DFT results

With r²SCAN molecular dynamics, we obtain for the Se PKA in WSe2 (2H phase, PKA bonded to 3 W atoms, 150-atom cell at 0 K, r2SCAN+rVV10 lattice constants, PKA launched ~3° off [000-1] and 128° from the vector to a bonded neighbour, aimed 0.2 Å wide of the W atom 4.9 Å in front) (remark: not checked against measurements; from the kinematics of one head-on collision with a free atom) a minimum incident Xe ion energy to transfer the threshold displacement energy (any surviving defect) of 47.8 eV and a minimum electron kinetic energy to reach the recoil threshold for any residual lattice damage of 871 keV.

Calculations on a recoiling Mo atom in MoS2 (2H polytype, bonded to 6 S, 150-atom cell at 0 K, at r2SCAN+rVV10's lattice, kicked about 3° off the line of one of its bonds, away from that neighbour, 42° from pointing at a bonded neighbour, 47° from the c axis, on a line that passes 1.3 Å from the S atom 3.8 Å ahead) with r²SCAN molecular dynamics (remark: not checked against measurements; from the kinematics of one head-on collision with a free atom) yield a minimum incident Xe ion energy to transfer the threshold displacement energy (any surviving defect) of 26.6 eV and a minimum electron kinetic energy to reach the recoil threshold for any residual lattice damage of 682 keV.

Calculations on the Si PKA in Si2N2O (sinoite, axes c < b < a, struck atom with 3 N and 1 O bonds, 200-atom supercell at 0 K, kick tilted about 3° from [010], 31° from aiming at a bonded neighbour, straight-line impact parameter 0.9 Å relative to the N atom 1.5 Å ahead) with r²SCAN molecular dynamics (remark: this method missed its lab check in oxides; from the kinematics of one head-on collision with a free atom) yield a minimum incident Xe ion energy to transfer the threshold displacement energy (any surviving defect) of 84.6 eV and a minimum electron kinetic energy to reach the recoil threshold for any residual lattice damage of 439 keV.

With r²SCAN molecular dynamics, we obtain for the Al PKA in AlSb [F-43m, cubic] (4-fold coordinated by Sb, 144 atoms in the cell, 0 K, knock-on direction ≈3° from [-1-1-1] and 68° from an outward bond vector, Sb atom 4.6 Å ahead and 2.3 Å off that line) (remark: not checked against measurements; may depend on the cell's size, as an interstitial ended nearer an image of its vacancy; from the kinematics of one head-on collision with a free atom) a minimum incident Xe ion energy to transfer the threshold displacement energy (any surviving defect) of 41.9 eV and a minimum electron kinetic energy to reach the recoil threshold for any residual lattice damage of 237 keV.